DFT results

When TaMnNi₅Rh (space group Pmmm, no. 47) is calculated with DFT-PBEsol, the reflectance at 589 nm is 64.39 %, the refractive index n (λ = 589 nm) is 4.292, the absorption index k at 589 nm is 4.495, the refractive index n (λ = 193 nm) is 1.060 and the absorption index k at 193 nm is 2.180.